CHNH/TiSi(210) (Si termination, lattice parameters b < c < a) by optB88-vdW//rev-vdW-DF2 (remark: the same calculation in rev-vdW-DF2 missed its lab check) -> formation energy E_f with respect to gaseous CH4, NH3 and H2 1.06 eV
amorphous oxide with a metal composition of In:Ga:Zn = 5:1:6, In atom (neighbours O at 2.11, 2.13, 2.16, 2.19 and 2.21 Å; nearest metal Zn at 3.17 Å; 2.5 Å from the defect) at interstitial H (charge +1; as a hydroxyl; nearest metals Zn at 2.5 Å, In at 2.5 Å, Ga at 2.6 Å, Zn at 2.7 Å and Zn at 3.0 Å) by HSE06 ΔSCF on r2SCAN geometries (remark: not checked against measurements; a learned potential made the glass; includes a lasting rearrangement of the glass; without the cell's charged background, about 0.2 eV higher per unit of positive charge) -> In 3d core-level shift (CLS) from the mean In binding energy in the pristine film 0.58 eV
the gas-phase dissociation SnMe(NH2)3 → SnMe(NH2)2 + NH2 by CCSD(T)//ωB97X-D3(BJ) (remark: not checked against measurements) -> BDE at 0 K 3.24 eV
Mo(NH3)Br4* dissociation to Mo(NH2)Br4* and H* on the Mo/N termination of β-Mo2N(001) by optB88-vdW//rev-vdW-DF2 (remark: this method puts whole depositions too far uphill) -> energy of reaction with all species adsorbed separately -0.21 eV
dissociation of adsorbed AlH3F into adsorbed AlH3 and F on Ru(0001) by r2SCAN+rVV10//rev-vdW-DF2 (remark: the same calculation in rev-vdW-DF2 missed its lab check) -> activation energy from the adsorbed reactant 2.12 eV
free-standing wz-ZnO(0001) (bulk space group P6_3mc, thickness of 10 cation layers), pristine surface by LDA on r2SCAN+rVV10 geometries (remark: not checked against measurements; the relaxation didn't fully converge; unsure, as the film's gap is nearly or fully closed in r2SCAN+rVV10; includes the effect of the field from its faces' net charge) -> surface excess energy per unit area relative to the parent crystal, averaged over both sides 1.864 J/m^2, energy referenced to the bulk hexagonal wurtzite (P63mc) crystal 210.4 meV per cation
hydroxylated α-quartz SiO2(0001) with 9.7 geminal silanols per nm², etch step (*O)SiF3 + CF2(g) → SiF3-CF2-*O (CF2 inserting into the Si-O back bond; once the site has reacted with 1 HF), 1.44 nm² slab cell by transition-state theory on RPBE//r2SCAN+rVV10 (remark: r2SCAN+rVV10 missed its lab check on barriers; a higher saddle may lie on the way) -> common logarithm of the reaction frequency per free site in s⁻¹ at 25 °C, gas supplied at 1 Torr -36.7, common logarithm of the reaction frequency per free site in s⁻¹ at 250 °C, gas supplied at 1 Torr -21.2, common logarithm of the reaction frequency per free site in s⁻¹ at 600 °C, gas supplied at 1 Torr -12.9
gadolinium- and cerium-doped Pca2_1 Hf0.5Zr0.5O2 with the two dopants on 12.5% and 6.25% of the cation sites respectively and 3.12% of the O sites vacant for charge compensation, 0 GPa, one Hf13Zr13Gd4Ce2O62 quasirandom supercell, spatially uniform +P to −P switching, cross-plane oxygen motion through Pbcm by r2SCAN meta-GGA (remark: not checked against measurements; the polar phase is strongly distorted; a more distorted form of the stress-free polar phase is lower) -> polarisation switching barrier 137.7 meV per formula unit, energy of the switched state relative to the initial state, with the dopant sites unchanged 54.4 meV per formula unit, ½ΔP on switching, c-axis component 75.3 μC/cm²
an antiparallel bilayer of SnS2 on ZrS2 in AbC AcB stacking, sites lettered from the bottom, anions in capitals, strained to a common lattice by HSE06-D3(BJ) on r2SCAN+rVV10 geometries (remark: not checked against measurements) -> change in electrostatic potential from the bottom vacuum to the top vacuum 11.8 mV
extra H atom at an interstitial site near the amorphous HfO2/amorphous InGaZn4O7 interface, on the a-InGaZn4O7 side, 5.8 Å from interface 1, bonds: 1 O at charge +1, 1 In at charge -1, Fermi level at the valence band maximum of a-InGaZn4O7, chemical potential from H2 molecules by r2SCAN meta-GGA (remark: one site in one model; not checked against measurements) -> formation energy (q = +1) -1.63 eV, formation energy (q = -1) 2.86 eV
InGaZnO4 quenched into the amorphous state at 3 K ps⁻¹, O atom (bonded to 2 In and 1 Ga; 2.80 Å from the defect) at an O vacancy (charge +2; the missing O was bonded to 1 In, 1 Ga and 1 Zn; nearest metals Zn at 2.2 Å, Ga at 2.5 Å, In at 2.7 Å, Ga at 3.2 Å and In at 3.4 Å) by LAK on r2SCAN geometries (remark: such values missed their lab check; a learned potential made the glass) -> oxygen-17 quadrupolar coupling C_Q 3.75 MHz
wurtzite ZnO with Mg on 66.7% of the cation sites, (0001) film at 0% biaxial strain, one quasi-random Mg32Zn16O48 cell by r2SCAN+rVV10 -> mean Z*_⊥(Mg), perpendicular to c 1.85 e, average Born effective charge of Mg along the c axis 1.93 e, mean Z*_⊥(Zn), perpendicular to c 1.95 e, average Born effective charge of Zn along the c axis 1.99 e, mean Z*_⊥(O), perpendicular to c -1.88 e, average Born effective charge of O along the c axis -1.95 e
surface reaction AlH(CH3)2Cl* + Ti(CH3)Cl2* → Ti(CH3)2Cl2* + AlH(CH3)Cl* on the Al-terminated γ-TiAl(110) surface by RPBE//rev-vdW-DF2 (remark: this method puts whole depositions too far uphill; a bond is so stretched that an adsorbate may be little more than its pieces; may include the slab's own magnetism) -> energy of reaction with all species adsorbed separately -0.39 eV
Br-substituted rutile TiO2(110) (initially bare, 0.9 O/nm² replaced, 2 Br per O), 1.15 nm² slab cell by RPBE//r2SCAN+rVV10 (remark: a rebuilt layer, which a real surface needn't reach; sensitive to the slab's thickness) -> shift of the vacuum level from the unmodified surface, relative to the potential deep in the slab 0.40 eV
the reaction Pt(CH3)2(CO)2(g) + SiH3CH3(g) → PtSi(s) + 2 CO(g) + 3/2 H2(g) + 3 CH3(g) by r2SCAN+rVV10//rev-vdW-DF2 (remark: this method missed its lab check, putting depositions too far uphill) -> ΔE_rxn (electronic) 4.37 eV, free energy of reaction, ΔG_r, at 200 °C and a partial pressure of 1 bar for each gas 1.05 eV, free energy of reaction, ΔG_r, at 300 °C and a partial pressure of 1 bar for each gas 0.46 eV, free energy of reaction, ΔG_r, at 400 °C and a partial pressure of 1 bar for each gas -0.13 eV
the reaction CH3NH* → CH3N* + H* on Co(0001) by harmonic transition-state theory on r2SCAN+rVV10//rev-vdW-DF2 (remark: the same calculation in rev-vdW-DF2 missed its lab check on barriers) -> log10 of the rate constant of the forward reaction in s⁻¹ at 200 °C 8.3, log10 of the rate constant of the forward reaction in s⁻¹ at 300 °C 9.2, log10 of the rate constant of the forward reaction in s⁻¹ at 400 °C 9.8, 300 °C reverse rate constant per site at unit coverages, log10(k/s⁻¹) 4.3